DFT results

When the iron rhodium silicide FeRhSi$_{2}$ in P4/mmm (same cell size and shape as FeCoSi$_{2}$) is calculated with mBEEF, the average DOS within approximately ±0.2 eV of the Fermi level is 0.341 states/eV per atom, the mean Fermi speed is 4.664 10⁵ m/s, the spin polarisation near the Fermi level is 79.86 % and the largest on-site spin moment is 0.992 Bohr magnetons.